First-principles data

DFT-r2SCAN run on tetragonal Mo₂VSi₂ [P4/mbm], +2.4% isotropic strain within the (001) plane finished: a-axis lattice constant = 6.611 Å, lattice constant c = 3.257 Å, crystallographic density D_x = 6.977 g/cm^3, nearest-neighbor distance averaged over all atoms = 2.514 Å, minimum first-shell coordination distance d_min of V = 2.579 Å, longest V–X distance (X = first-shell neighbor) = 2.579 Å
DFT-PBEsol run on rhombohedral NaCdF₃ [R3c], uniaxial strain ∥ [112̄0]: +2% finished: strong-absorption onset (α = 10 μm⁻¹) = 4.810 eV, R(589 nm) = 4.421 %, real refractive index (589 nm) = 1.532, extinction coefficient at 589 nm = 0.000, real refractive index (193 nm) = 1.605, extinction coefficient at 193 nm = 0.488
rev-vdW-DF2 run on monoclinic Mo₂TiSe₃Te₃ [Cm] finished: volume per atom = 24 A^3/atom
SCAN+rVV10 run on orthorhombic Cd₂MgSe₃ [Immm] finished: calculated E_gap = 0.3 eV
GAM run on monoclinic Hf₂Nb₂C₃ [C2/m] finished: density of states within about 0.2 eV of the Fermi energy = 0.304 states/eV per atom
PET-OMAD-S+D3(BJ) (machine-learned potential) run on monoclinic C₆H₃Cl₃ [C2/c] finished: volume per atom = 14 A^3/atom
DFT-PBEsol run on Gd2CuO4 [I4/mmm], -2.4% uniaxial strain along [100], other dimensions held finished: nearest-neighbor distance averaged over all atoms = 2.094 Å, minimum first-shell coordination distance d_min of Cu = 1.883 Å, longest Cu–X distance (X = first-shell neighbor) = 1.929 Å
BEEF-vdW run on tetragonal AuCd₄ [I4/m] finished: volume per atom = 22 A^3/atom